* La₂Si₂O₇ glass, one H2O molecule, at the bottleneck of one simulation cell, centered 1.57 Å from the nearest atom of the unperturbed glass, shortest guest–host contact H···O 1.39 Å: r²SCAN on r²SCAN+rVV10 geometries (remark: not checked against measurements; a learned potential made the glass; bonds of the glass change; for the intact gas, which may also react with the glass; what the saddle joins is unconfirmed; the barrier is only a lower bound for its path; a lower path may be missing) gas permeation barrier, taken as the maximum insertion energy along the easiest path through the glass with respect to the free gas 0.97 eV, migration energy Em (deepest site to the peak of the lowest-barrier path across the glass) 1.84 eV
* Na₂Si₂O₅ glass, one triplet O2 molecule, at one cell's bottleneck, in a ring of 1 Na, 5 Si and 6 O atoms, centred 1.99 Å from the nearest atom of the undisturbed glass, closest contact O to Na 2.40 Å: r²SCAN on r²SCAN+rVV10 geometries (remark: not checked against measurements; a learned potential made the glass; bonds of the glass change; the search can miss sites where the gas takes an electron or reacts) gas permeation barrier, taken as the maximum insertion energy along the easiest path through the glass with respect to the free gas 1.47 eV, migration energy Em (deepest site to the peak of the lowest-barrier path across the glass) 1.36 eV
* amorphous As2Se3, one NO molecule, at one cell's bottleneck, centred 1.96 Å from the nearest atom of the undisturbed glass, closest contact N to Se 2.66 Å: r²SCAN+rVV10 (remark: not checked against measurements; a learned potential made the glass; the search can miss sites where the gas takes an electron or reacts) gas permeation barrier, taken as the maximum insertion energy along the easiest path through the glass with respect to the free gas 0.39 eV, migration energy Em (deepest site to the peak of the lowest-barrier path across the glass) 0.72 eV, ZPE correction to the permeation barrier 0.03 eV
* amorphous GeO2, one triplet O2 molecule: r²SCAN on r²SCAN+rVV10 geometries (remark: not checked against measurements; a learned potential made the glass; the search can miss sites where the gas takes an electron or reacts; in some cells the barrier is only a lower bound for its path) median permeation barrier over 5 cells (highest point on the lowest-barrier path through the glass, relative to the free gas) 0.66 eV, diffusion energy barrier ΔE_diff (top of the easiest pathway through the glass, with the lowest-energy site as zero), median value for 5 cells 0.75 eV
* Y₂O₃ glass, one He atom, at one cell's bottleneck, in a ring of 3 Y and 3 O atoms, centred 1.92 Å from the nearest atom of the undisturbed glass, closest contact He to O 2.08 Å: rev-vdW-DF2 on r²SCAN+rVV10 geometries (remark: not checked against measurements; a learned potential made the glass; bonds of the glass change) gas permeation barrier, taken as the maximum insertion energy along the easiest path through the glass with respect to the free gas 1.45 eV, migration energy Em (deepest site to the peak of the lowest-barrier path across the glass) 1.01 eV
* Si₃₆O₇₅H₆ model of amorphous SiO₂ with a 1:6 OH-to-Si ratio, one Cl2 molecule, at one cell's bottleneck, in a ring of 8 Si and 8 O atoms, centred 0.69 Å from the nearest atom of the undisturbed glass, closest contact Cl to H 2.17 Å: PBE0-D3(BJ) on r²SCAN+rVV10 geometries (remark: not checked against measurements; the glass is a bond-switching model; a lower path may be missing) gas permeation barrier, taken as the maximum insertion energy along the easiest path through the glass with respect to the free gas 2.29 eV, migration energy Em (deepest site to the peak of the lowest-barrier path across the glass) 2.79 eV
* GeS₂ glass, one Ne atom: r²SCAN on r²SCAN+rVV10 geometries (remark: not checked against measurements; a learned potential made the glass; in some cells the top is approximate, as no saddle converged, or the barrier is only a lower bound for its path) median permeation barrier over 5 cells (highest point on the lowest-barrier path through the glass, relative to the free gas) 0.29 eV
* MgAl₂O₄ glass, one Ar atom, at one cell's bottleneck, in a ring of 4 Al, 1 Mg and 5 O atoms, centred 1.57 Å from the nearest atom of the undisturbed glass, closest contact Ar to O 2.48 Å: PBE0-D3(BJ) on r²SCAN+rVV10 geometries (remark: not checked against measurements; a learned potential made the glass; bonds of the glass change; a lower path may be missing) gas permeation barrier, taken as the maximum insertion energy along the easiest path through the glass with respect to the free gas 4.42 eV, migration energy Em (deepest site to the peak of the lowest-barrier path across the glass) 3.85 eV
* Nb₂O₅ glass, one Kr atom, at one cell's bottleneck, in a ring of 7 Nb and 7 O atoms, centred 1.97 Å from the nearest atom of the undisturbed glass, closest contact Kr to O 2.72 Å: r²SCAN on r²SCAN+rVV10 geometries (remark: not checked against measurements; a learned potential made the glass; bonds of the glass change) gas permeation barrier, taken as the maximum insertion energy along the easiest path through the glass with respect to the free gas 3.35 eV, migration energy Em (deepest site to the peak of the lowest-barrier path across the glass) 2.47 eV
* ZrSiO₄ glass, one H2O molecule: r²SCAN+rVV10 (remark: not checked against measurements; a learned potential made the glass; for the intact gas, which may also react with the glass; in some cells one of the path's saddles is unconfirmed, so the barrier may be too low, or a lower path may be missing) median permeation barrier over 5 cells (highest point on the lowest-barrier path through the glass, relative to the free gas) 0.47 eV, E_perm incl. ZPE (top of easiest path through the glass vs. free gas, median of 5 cells) 0.59 eV, diffusion energy barrier ΔE_diff (top of the easiest pathway through the glass, with the lowest-energy site as zero), median value for 5 cells 1.61 eV, diffusion barrier height ΔE‡ + ΔZPE (highest point of the easiest path through the glass minus the lowest site, median of 5 cells) 1.63 eV
* amorphous InGaZnO4, one Kr atom, at one cell's bottleneck, centred 1.62 Å from the nearest atom of the undisturbed glass, closest contact Kr to Zn 2.59 Å: PBE0-D3(BJ) on r²SCAN+rVV10 geometries (remark: not checked against measurements; a learned potential made the glass; bonds of the glass change; a lower path may be missing) gas permeation barrier, taken as the maximum insertion energy along the easiest path through the glass with respect to the free gas 4.42 eV, migration energy Em (deepest site to the peak of the lowest-barrier path across the glass) 2.57 eV
* glassy SiO_x at x = 1.75 (Si₄₀O₇₀ structural model), one NH3 molecule, at one cell's bottleneck, in a ring of 10 Si and 9 O atoms, centred 1.86 Å from the nearest atom of the undisturbed glass, closest contact H to O 2.09 Å: PBE0-D3(BJ) on r²SCAN+rVV10 geometries (remark: not checked against measurements; the glass is a bond-switching model; a lower path may be missing) gas permeation barrier, taken as the maximum insertion energy along the easiest path through the glass with respect to the free gas 0.56 eV, migration energy Em (deepest site to the peak of the lowest-barrier path across the glass) 1.29 eV
* Hf₂Si₂O₅N₂ glass, one Ar atom, at one cell's bottleneck, in a ring of 4 Hf, 1 Si and 5 O atoms, centred 1.85 Å from the nearest atom of the undisturbed glass, closest contact Ar to Hf 2.42 Å: r²SCAN+rVV10 (remark: not checked against measurements; a learned potential made the glass; bonds of the glass change) gas permeation barrier, taken as the maximum insertion energy along the easiest path through the glass with respect to the free gas 4.38 eV, migration energy Em (deepest site to the peak of the lowest-barrier path across the glass) 3.54 eV, ZPE correction to the permeation barrier 0.04 eV
* glassy SiO_x at x = 1.5 (Si₄₄O₆₆ structural model), one N2 molecule, at one cell's bottleneck, in a ring of 6 Si and 6 O atoms, centred 2.18 Å from the nearest atom of the undisturbed glass, closest contact N to O 2.58 Å: rev-vdW-DF2 on r²SCAN+rVV10 geometries (remark: not checked against measurements; the glass is a bond-switching model) gas permeation barrier, taken as the maximum insertion energy along the easiest path through the glass with respect to the free gas 1.01 eV, migration energy Em (deepest site to the peak of the lowest-barrier path across the glass) 1.20 eV
* WO₃ glass, one H2 molecule, at the bottleneck of one simulation cell, centered 3.05 Å from the nearest atom of the unperturbed glass, shortest guest–host contact H···O 3.07 Å: r²SCAN+rVV10 (remark: not checked against measurements; a learned potential made the glass; its cells are open ones, with large voids; a lower path may be missing; the top is approximate, as no saddle converged) gas permeation barrier, taken as the maximum insertion energy along the easiest path through the glass with respect to the free gas -0.06 eV, ZPE correction to the permeation barrier 0.03 eV
* ZnSnO₃ glass, one H2O molecule, at one cell's bottleneck, in a ring of 3 Sn, 2 Zn and 5 O atoms, centred 1.67 Å from the nearest atom of the undisturbed glass, closest contact H to O 1.27 Å: PBE0-D3(BJ) on r²SCAN+rVV10 geometries (remark: not checked against measurements; a learned potential made the glass; bonds of the glass change; for the intact gas, which may also react with the glass) gas permeation barrier, taken as the maximum insertion energy along the easiest path through the glass with respect to the free gas 2.61 eV
* amorphous Al3O3N, one triplet O2 molecule, at one cell's bottleneck, centred 1.4 Å from the nearest atom of the undisturbed glass, closest contact O to Al 2.03 Å: PBE0-D3(BJ) on r²SCAN+rVV10 geometries (remark: not checked against measurements; a learned potential made the glass; bonds of the glass change; the search can miss sites where the gas takes an electron or reacts; for the intact gas, which may also react with the glass; the gas reacts beyond the saddle; the gas is partly an ion, which semilocal DFT favours; some of the gas's spin passes to the glass) gas permeation barrier, taken as the maximum insertion energy along the easiest path through the glass with respect to the free gas 4.58 eV
* silicon-rich hydrogenated amorphous silicon nitride (SiN:H) with 13% H (modelled as Si52N56H16), one He atom, at one cell's bottleneck, in a ring of 9 Si and 5 N atoms, centred 1.33 Å from the nearest atom of the undisturbed glass, closest contact He to H 1.87 Å: r²SCAN+rVV10 (remark: not checked against measurements; the glass is a bond-switching model) gas permeation barrier, taken as the maximum insertion energy along the easiest path through the glass with respect to the free gas 0.98 eV, migration energy Em (deepest site to the peak of the lowest-barrier path across the glass) 1.01 eV, ZPE correction to the permeation barrier 0.06 eV
* amorphous SiO2 of ordinary density, built by bond switching, one HF molecule: r²SCAN on r²SCAN+rVV10 geometries (remark: not checked against measurements; the glass is a bond-switching model) median permeation barrier over 5 cells (highest point on the lowest-barrier path through the glass, relative to the free gas) 0.06 eV, diffusion energy barrier ΔE_diff (top of the easiest pathway through the glass, with the lowest-energy site as zero), median value for 5 cells 0.44 eV
* amorphous Ta3N5, one H2 molecule, at one cell's bottleneck, in a ring of 4 Ta and 4 N atoms, centred 1.98 Å from the nearest atom of the undisturbed glass, closest contact H to N 1.89 Å: r²SCAN+rVV10 (remark: not checked against measurements; a learned potential made the glass; for the intact gas, which may also react with the glass) gas permeation barrier, taken as the maximum insertion energy along the easiest path through the glass with respect to the free gas 1.99 eV, migration energy Em (deepest site to the peak of the lowest-barrier path across the glass) 1.87 eV, ZPE correction to the permeation barrier 0.18 eV
* amorphous HfAl2O5, one Ne atom, at one cell's bottleneck, in a ring of 3 Al, 1 Hf and 4 O atoms, centred 2.01 Å from the nearest atom of the undisturbed glass, closest contact Ne to O 2.18 Å: PBE0-D3(BJ) on r²SCAN+rVV10 geometries (remark: not checked against measurements; a learned potential made the glass; bonds of the glass change) gas permeation barrier, taken as the maximum insertion energy along the easiest path through the glass with respect to the free gas 2.53 eV, migration energy Em (deepest site to the peak of the lowest-barrier path across the glass) 2.20 eV
* hydrogenated amorphous silicon, with 10% H (modelled as H12Si108), one Xe atom: rev-vdW-DF2 on r²SCAN+rVV10 geometries (remark: not checked against measurements; a learned potential made the glass; in some cells what the saddle joins is unconfirmed, or the barrier is only a lower bound for its path, or another electronic state may be lower, or a lower path may be missing, or one of the path's saddles is unconfirmed, so the barrier may be too low) median permeation barrier over 5 cells (highest point on the lowest-barrier path through the glass, relative to the free gas) 5.71 eV, diffusion energy barrier ΔE_diff (top of the easiest pathway through the glass, with the lowest-energy site as zero), median value for 5 cells 5.55 eV
* p-OSG (SiCOH) with 2 CH3 per 3 Si (cell composition Si₂₇C₁₈O₄₅H₅₄), one NO molecule: r²SCAN+rVV10 (remark: not checked against measurements; the glass is a bond-switching model; the search can miss sites where the gas takes an electron or reacts; in some cells the top is approximate, as no saddle converged, or a lower path may be missing) median permeation barrier over 5 cells (highest point on the lowest-barrier path through the glass, relative to the free gas) -0.13 eV, E_perm incl. ZPE (top of easiest path through the glass vs. free gas, median of 5 cells) -0.12 eV, diffusion energy barrier ΔE_diff (top of the easiest pathway through the glass, with the lowest-energy site as zero), median value for 5 cells 0.12 eV, diffusion barrier height ΔE‡ + ΔZPE (highest point of the easiest path through the glass minus the lowest site, median of 5 cells) 0.11 eV
* Y₂Si₂O₇ glass, one Ne atom, at one cell's bottleneck, in a ring of 2 Y, 2 Si and 4 O atoms, centred 1.51 Å from the nearest atom of the undisturbed glass, closest contact Ne to O 2.22 Å: r²SCAN on r²SCAN+rVV10 geometries (remark: not checked against measurements; a learned potential made the glass; bonds of the glass change) gas permeation barrier, taken as the maximum insertion energy along the easiest path through the glass with respect to the free gas 2.07 eV, migration energy Em (deepest site to the peak of the lowest-barrier path across the glass) 1.97 eV